Simulation summary

Within HSE06, double perovskite Ba2ScNbO6 (Fm-3m) is found to have a theoretical band gap Eg of 4.23 eV.

As measured, Si3N4 (amorphous) has a band gap of 5.0 eV (stoichiometric). beta-silicon nitride (#176) was studied in HSE06, where its theoretical band gap Eg equals 5.79 eV.

Na6Ti2O7 (P2/c) was studied in HSE06, where its theoretical band gap Eg equals 5.01 eV.

K3YSb2O6 (#164) was studied in r2SCAN, where its theoretical band gap Eg equals 3.22 eV.